Ti2AuGa (P4/mmm, no. 123) by r2SCAN meta-GGA => atomic volume 16.3 A^3/atom
AuZn2Bi (Cm, no. 8) by PET-MAD, harmonic, on a structure that the potential relaxed and DFT didn't => frequency of the softest zone-centre optic mode with a machine-learning interatomic potential (negative when imaginary) -6 cm⁻¹, highest zone-centre mode wavenumber from an ML force field neglecting LO/TO splitting 189 cm⁻¹, phonon ω_min over cell-doubling q (ML potential, < 0 if imaginary) -33 cm⁻¹, imaginary soft-mode frequency from an ML potential (most negative value, 0 if none) -33 cm⁻¹, phonon ω_max (MLIP) 191 cm⁻¹
lammerite (Cu3(AsO4)2) (P2_1/c, no. 14) by r²SCAN+U (remark: the magnetic order is undecided) => largest atomic magnetic moment 0.73 Bohr magnetons, spontaneous magnetization 0.08 T, energetic preference for ferromagnetism over the lowest-lying alternative ordering -10 meV per magnetic atom
Ca4Mg3FeSi8O24 (P1, no. 1) by r²SCAN+U => density 3.37 g/cm3, decomposition energy (negative if stable) 0 meV per atom